Simulation summary

We ran DFT-PBEsol on Cl6 Li1 Rb1 Sn1 (P312) ((0001)-plane biaxial strain: -0.8%) (remark: without LO-TO splitting) and found that its highest zone-center phonon is 320 cm⁻¹.
We ran DFT-r2SCAN on Cu1 Ga5 Y1 (P4/mmm) (remark: without LO-TO splitting) and found that its highest zone-center phonon is 224 cm⁻¹.
We ran DFT-HSE06 on N1 Sc1 Zr1 (P3m1) (remark: without LO-TO splitting) and found that its highest zone-center phonon is 509 cm⁻¹.
When Al1 Ga3 In3 P7 (R3m) is calculated with PET-MAD-S 1.6 (machine-learned potential) (remark: without LO-TO splitting), the highest zone-center phonon is 448 cm⁻¹.